Simulation summary

Crystal & Symmetry & Case & Functional & Vacuum work function [eV] \\
\hline
Mg5Pt2(001) & C2/c, no. 15 & t_film = 11.2 Å & hybrid DFT (HSE06) & 3.83 \\